Q: What does OFR2 give for CaCrRh2 [No. 123] (pressurized to 3 GPa)?
A: The magnetic moment is 0.56 Bohr magnetons per atom.

Q: What does PBEsol give for Co8NiAg [No. 156] (biaxially strained by +3% in the (11-20) plane) (remark: doubtful)?
A: The magnetic moment is 1.39 Bohr magnetons per atom.

Task: estimate the PBEsol+SOC result for Ta2VFe3 [No. 166] (parallel (FM) spin order).
Answer: magnetic moment 0.34 Bohr magnetons per atom

Q: What does HSE06 give for LuVPO [No. 51] (biaxially strained by +1% in the (100) plane)?
A: The magnetic moment is 0.00 Bohr magnetons per atom.

Task: estimate the HSE06 result for CoGeO3 [No. 155].
Answer: magnetic moment 0.60 Bohr magnetons per atom

Q: What does vdW-DF-C09 give for Sr2FeIr4Ge3 [No. 115] (ε_[110] = +1.5%, uniaxial)?
A: The magnetic moment is 0.31 Bohr magnetons per atom.

Q: What does TM give for BaEu2Cu6Al3 [C2/m] (+3.6% biaxial strain in the (010) plane, other dimensions held)?
A: The magnetic moment is 1.18 Bohr magnetons per atom.

Q: What does PBEsol give for NbCo4Pt [F-43m]?
A: The magnetic moment is 0.74 Bohr magnetons per atom.

Task: estimate the rev-vdW-DF2 result for NiAlCl6 [C2/m] (+3% biaxial strain in the (100) plane).
Answer: magnetic moment 0.12 Bohr magnetons per atom

Q: What does LDA give for FePd2Ni [No. 10] (pressurized to 12 GPa)?
A: The magnetic moment is 1.05 Bohr magnetons per atom.

Q: What does r2SCAN give for Fe2Co2Pd3 [No. 160] (biaxially strained by +0.8% in the (0001) plane)?
A: The magnetic moment is 1.54 Bohr magnetons per atom.

Q: What does r2SCAN give for MgCr2TaO6 [No. 146] (remark: doubtful: the run may have ended in a false, metastable or unconverged electronic or spin state)?
A: The magnetic moment is 0.50 Bohr magnetons per atom.